With DD-PBE0 on HSE06 geometries, we obtain for Ge on La's site in hexagonal La2O3 (P-3m1) (charge 0, spin 1/2, about C3v symmetry, nucleus: La with 7 O at 2.36 to 2.76 Å, 3.91 Å from the atom with the most spin, mean of 6 alike) (remark: this charge is never the stable one; the isotropic part lacks core polarization) a ¹³⁹La isotropic hyperfine coupling constant of 8.42 MHz and a ¹³⁹La dipolar hyperfine term A_dip (A∥ = A_iso + 2A_dip) of 1.25 MHz.